MnCrSe2 [C2/m] / HSE06 hybrid DFT / calculated band-gap energy 1.51 eV
Ge3 Mo3 Nb2 [I4/m] / r2SCAN meta-GGA / calculated band-gap energy 0.00 eV
ordered In0.125Al0.875N [Cm] / r²SCANh / calculated band-gap energy 4.55 eV
β-cristobalite-type GeO2 [I-42d] / HSE06 hybrid DFT / calculated band-gap energy 5.80 eV [experiment: GeO2 (amorphous): optical gap = 5.6 eV (absorption edge, fused glass)]
Ruddlesden-Popper SrLa2Al2O7 / HSE06 hybrid DFT / calculated band-gap energy 4.48 eV
matlockite-type BiOI / HSE06 hybrid DFT / calculated band-gap energy 2.29 eV [experiment: band gap = 1.89 eV]
Ga1 Ge2 Sb1 Te6 [P-31c] / r²SCAN+rVV10 / calculated band-gap energy 0.52 eV
Cu1 S2 Tb1 [P2_1/c] / r2SCAN meta-GGA (remark: 4f levels left out) / calculated band-gap energy 1.49 eV
(PH4)Cl·3HF [P1] / HSE06 hybrid DFT / calculated band-gap energy 6.87 eV
Be6 Ge1 O8 [P-42m] / HSE06 hybrid DFT / calculated band-gap energy 6.87 eV
Bi1 Mg1 Rh1 [P2_1/c] / r²SCAN+rVV10 / calculated band-gap energy 0.00 eV
Al1 Ca1 F1 O4 Si1 [C2/c] / HSE06 hybrid DFT / calculated band-gap energy 7.27 eV